Calculated properties

Task: estimate the PBE result for ordered CdS0.25Se0.25Te0.5 (Pm) (at 0.5 GPa) (remark: doubtful: the gap is so narrow that the bands may be crossed or inverted).
Answer: calculated smallest direct gap 0.143 eV

Measurements on CdTe (F-43m) find a band gap of 1.43 eV (zincblende, 298 K).
Q: What does GW (G0W0 from PBE) give for zinc-blende cadmium(II) telluride (F-43m)?
A: The calculated smallest direct gap is 1.518 eV.

Task: estimate the LDA result for Co3Ni2Si10 (C2/m) (shear strain of +6.75% between the [100] and [010] directions).
Answer: mean distance to the nearest neighbour 2.269 Å, shortest distance from Ni to its first shell of neighbours 2.277 Å and longest distance from Ni to its first shell of neighbours 2.328 Å

Q: What does PBE give for HfZrO4 (P21/m) (+1.2% biaxial strain in the (010) plane)?
A: The lattice constant a is 5.310 Å, the lattice constant b is 3.575 Å, the lattice constant c is 7.302 Å, the density is 7.995 g/cm³, the mean distance to the nearest neighbour is 2.070 Å and the shortest distance from Hf to its first shell of neighbours is 2.067 Å.

Q: What does PBE give for AlGa2LuO6 (R3)?
A: The lattice constant a is 5.135 Å, the lattice constant c is 13.78 Å, the density is 6.923 g/cm³ and the mean distance to the nearest neighbour is 1.950 Å.

Task: estimate the optB88-vdW result for 4H-germanium ((10-10) in-plane biaxial strain of +2.25%).
Answer: energy relative to the unstrained cell 9.774 meV/atom and mean in-plane stress, positive in tension 2.744 GPa

Q: What does revPBE give for O6ReW (P4/mmm)?
A: The density of states within about 0.2 eV of the Fermi level is 0.171 states/eV per atom, the shear modulus (Hill average) is 125.4 GPa, the Young's modulus (Hill average) is 320.3 GPa, the Poisson's ratio (Hill average) is 0.277, the longitudinal speed of sound in a polycrystal is 7.627 km/s and the transverse speed of sound in a polycrystal is 4.238 km/s.

Task: estimate the MACE-MPA-0 (machine-learned potential) result for B20 manganese silicide (P2_13) (+2.4% uniaxial deformation along [110], cell otherwise fixed).
Answer: energy relative to the unstrained cell 6.686 meV/atom and uniaxial stress, positive in tension 7.437 GPa